Calculated properties

According to r2SCAN meta-GGA, the bismuth zinc scandium oxide BiZn2ScO6 [R3, No. 146] has an elastic constant (C11) of 283 GPa, an elastic constant (C12) of 139 GPa, an elastic constant (C13) of 110 GPa, an elastic constant (C33) of 232 GPa, an elastic constant (C44) of 64.3 GPa and an elastic constant (C14) of -1.0 GPa.
According to r2SCAN+rVV10 shifted to the HSE06 gap, C2H3F2NO [P21/c] has an onset of direct absorption at 1 per μm of 6.29 eV, a calculated onset above band gap of 0.14 eV, an onset of direct absorption at 10 per μm of 6.69 eV, a direct absorption at 589 nm of 0.00 per μm and an efficiency of an ideal solar cell 0.5 μm thick by direct absorption of 0.0 %.
According to r2SCAN meta-GGA, MgAu7Al2 [I4/mmm] has a reflectance (450 nm) of 74 %, a reflectance (550 nm) of 81 %, a reflectance (633 nm) of 83 % and a reflectance (650 nm) of 83 %.
At the r2SCAN+rVV10 level, TlLuSe2 [R-3m] shows an electrons per atom (filled shells, Tl 6s) of 1.9, a band centre from the valence band top (filled shells, Tl 6s) of -5.14 eV, an electrons per atom (filled shells, Tl 6p) of 0.9, an electrons per atom (filled shells, Lu 5d) of 1.9, an electrons per atom (filled shells, Lu 4f) of 14 and a band centre from the valence band top (filled shells, Lu 4f) of -5.20 eV.
At the r2SCAN shifted to the HSE06 gap+SOC level, RbBi(SCN)4 [P21212, No. 18] shows an onset of direct absorption at 1 per μm of 2.90 eV, a calculated onset above band gap of 0.05 eV, an onset of direct absorption at 10 per μm of 3.08 eV, a direct absorption at 589 nm of 0.00 per μm and an efficiency of an ideal solar cell 0.5 μm thick by direct absorption of 5.5 %.
At the HSE06 hybrid DFT level, the lithium silver chloride LiAgCl2 [P-4m2, No. 115] shows a calculated band gap of 4.07 eV.
At the r2SCAN meta-GGA level, the Ca-Mg-Cu compound Ca3MgCu [P21/m, No. 11] shows a field gradient Vzz (Mg) of 0.47 ×10²¹ V/m², a field gradient's asymmetry (Mg) of 0.95, a quadrupole coupling size (Mg) of 2.25 MHz, a highest NQR line (Mg) of 0.599 MHz, a field gradient Vzz (Cu) of -2.41 ×10²¹ V/m² and a field gradient's asymmetry (Cu) of 0.64.
At the r2SCAN meta-GGA level, the palladium tin sulfide PdSnS [P213, No. 198] shows a bulk over shear modulus of 2.09, a longitudinal sound speed of 4.83 km/s, a transverse sound speed of 2.61 km/s, a mean sound speed of 2.92 km/s, a Debye temperature of 322 K and a minimum lattice thermal conductivity of 0.77 W/(m K).
At the r2SCAN meta-GGA level, the Mo-Mn-Ir compound MoMnIr2 [P4/mmm, No. 123] shows an interband ε2 (3 eV) of 32 and an interband ε2 (5 eV) of 9.1.
According to r2SCAN+rVV10, AgAu2GaTe4 [I-42m] has an interband ε2 (0.5 eV) of 24, an interband ε2 (0.75 eV) of 20, an interband ε2 (1 eV) of 17, an interband ε2 (1.25 eV) of 6.8, an interband ε2 (1.5 eV) of 3.8 and an interband ε2 (2 eV) of 2.3.
According to r2SCAN+U, FrFe(SeO4)2 [R-3, No. 148] has a volume of 17.1 Å³/atom.
At the r2SCAN meta-GGA level, the Y-Pt-Au-Ga compound Y2Pt4AuGa3 [P-4m2, No. 115] shows a volume of 18.6 Å³/atom.